PW91 run on orthorhombic AgH2LiO2 [Pma2, no. 28], at 6 gigapascals (remark: doubtful) finished: electron effective mass = 0.51 electron masses
DFT-PBE run on α-zirconium [P6_3/mmc, no. 194], uniaxially strained by +2% along [11-20] finished: lattice constant a = 3.232 Å, lattice constant c = 5.142 Å, density = 6.427 g/cm³, mean distance to the nearest neighbour = 3.179 Å, shortest distance from Zr to its first shell of neighbours = 3.179 Å, longest distance from Zr to its first shell of neighbours = 3.298 Å; vs observed: unstrained Zr (hexagonal, P63/mmc): a = 3.23, c = 5.13 Å, density = 6.51 g/cm³ (298 K)
PBE0@PBE run on trigonal ordered W0.5Mo0.5S0.5Se1.5 [P3m1, no. 156], -1% (0001) biaxial strain finished: theoretical band gap = 1.8 eV
MACE-MPA-0 (machine-learned potential) run on Hf2ZrCr2N5 [R3m], +0.5% biaxial strain in the (0001) plane finished: volume = 11 Å³ per atom